r2SCAN run on CaCo3O6 [Cm] finished: ΔEf = -1.7 eV/atom
r²SCAN+U run on FeLa2CaO6 [C2/m] finished: ΔEf = -3.0 eV/atom
r2SCAN run on Al4In8Ag3Pt3 [P4/mmm] finished: average volume per atom = 21 Å³/atom
HSE06 run on CsTaF6 (cesium hexafluorotantalate) [R-3] finished: magnetic moment = 0.0 μ_B/atom
r²SCAN+rVV10 run on PtSi2As2 [P2_1] finished: density ρ = 7.36 g/cc, energy relative to competing phases = -24 meV/atom, atomization energy per atom = 4.78 eV/atom
r2SCAN run on Ca2P2S6 [P2_1/c] finished: density ρ = 2.50 g/cc, atomization energy per atom = 4.11 eV/atom
r2SCAN run on RhNiCa [Imma] finished: density ρ = 6.87 g/cc, energy relative to competing phases = -47 meV/atom, atomization energy per atom = 4.39 eV/atom, electronic DOS g(EF) = 0.69 per eV per atom
r²SCAN+rVV10 run on CrMnSi2N4 [P2_1] finished: magnetic moment = 0.0 μ_B/atom
r²SCAN+rVV10 run on CoNaKO3 [Cc] finished: magnetic moment = 0.0 μ_B/atom
r²SCAN+rVV10 run on NbSeCl [P2_1/m] finished: ΔEf = -1.3 eV/atom
r2SCAN run on NiOsCu2Al6 [P3m1] finished: magnetic moment = 0.0 μ_B/atom
r2SCAN run on Fe3LuB2 [P6/mmm], without spin polarization finished: shear elastic modulus = 126 GPa, E = 321 GPa